Simulation summary

Formula  Space group  Theory  Volume [Å³/atom]
tetragonal Zn2Pd2Co2ZrHf  P-4m2  DFT (PBEsol)  14.5
tetragonal intermetallic MgCo4Zn3  P4/mmm  optB86b-vdW  12.3